First-principles data

mBEEF gives a (010)-oriented film of TiMo3 (~9 Å thick ({110} of the parent cubic lattice), outermost Ti replaced by Ta) a work function of 4.60 eV.